Calculated properties

When the (010) surface of GeSc2Se2Te2 (Imm2) (5.7 Å film) is calculated with PBE (remark: doubtful: it includes the strain energy of another functional's geometry), the γ$_{surf}$ is 0.18 J m⁻².
When an InGa$_{2}$Sb$_{3}$(100) slab (No. 119) (6.6 Å film) is calculated with PBEsol+D3 (remark: doubtful: it includes the strain energy of another functional's geometry), the γ$_{surf}$ is 0.70 J m⁻².
We ran PBEsol on a zinc-blende gallium mononitride(110) slab (11.1 Å film) and found that its γ$_{surf}$ is 1.95 J m⁻².
We ran PET-OMat-S (machine-learned potential) on a hexagonal close-packed germanium(0001) slab (7.5 Å film) and found that its γ$_{surf}$ is 0.43 J m⁻². When Ge (Fd-3m) is measured, the surface energy is 1.06 J/m² ({111} implied).
We ran PET-MAD-S 1.6 (machine-learned potential) on a Sc$_{3}$InN$_{4}$(11$\bar{2}$0) slab (No. 166) (8.0 Å film) and found that its γ$_{surf}$ is 2.72 J m⁻².
We ran SCAN on an Y$_{2}$Sc$_{2}$AlPN$_{4}$(010) slab (No. 44) (9.1 Å film) (remark: doubtful: it includes the strain energy of another functional's geometry) and found that its γ$_{surf}$ is 1.03 J m⁻².
We ran PBE on the (11-20) surface of 2H-CuScO2 (P63/mmc) (6.4 Å film) (remark: doubtful: it includes the strain energy of another functional's geometry) and found that its γ$_{surf}$ is 0.96 J m⁻².
When a D022 CrNi$_{3}$(100) slab (6.9 Å film) is calculated with PBEsol (remark: not the ground state), the γ$_{surf}$ is 2.86 J m⁻².